Computed values

Task: estimate the RPBE result for the (10-10) surface of 2H-SiC in P63mc (5.4 Å film, hydrogen-capped).
Answer: E_vac − E_CBM 1.5 eV

Task: estimate the PET-OMat-S (machine-learned potential) result for Ba2TiMnSb4(100) in I-4m2 (4.4 Å thick film).
Answer: surface energy γ 0.5 J m⁻²

Q: What does DFT-PBE give for ZrWC(11-20) in P3m1 (4.7 Å thick film)?
A: The average nearest-neighbor distance is 2.104 angstrom, the separation of the film's two opposite outermost atomic planes is 3.268 angstrom and the shortest interatomic distance is 2.016 angstrom.

Task: estimate the DFT-PBEsol result for a neutral vacant Si site (next to 4 Si) in GeSi5 in Imm2 (in the silicon-rich limit, using a cell of 30 atoms).
Answer: formation enthalpy 3.5 eV